Computed values

Calculations on the Zr-Ga-Zn compound ZrGaZn<sub>2</sub> (space group I4/mmm) (cell parameters taken from ZrGaAl<sub>2</sub>) with DFT-PBEsol yield a density of states within about 0.2 eV of the Fermi level of 0.749 states/eV per atom and a mean Fermi velocity of 4.494 10⁵ m/s. With DFT-r2SCAN, we obtain for the magnesium cadmium beryllium telluride MgCd<sub>2</sub>Be<sub>2</sub>Te<sub>5</sub> (space group I-4m2) (sheared by +2.25% between the [001] and [110] axes) a mean distance to the nearest neighbour of 2.642 Å, a shortest distance from Mg to its first shell of neighbours of 2.754 Å and a longest distance from Mg to its first shell of neighbours of 2.765 Å. With DFT-PBEsol, we obtain for Zr2AuGa (space group Cmmm) a formation energy of -0.6 eV/atom. Calculations on the rubidium silver titanium fluoride RbAgTiF<sub>6</sub> (space group P312) with DFT-PBEsol (remark: without LO-TO splitting) yield a highest zone-center phonon frequency of 575 cm-1.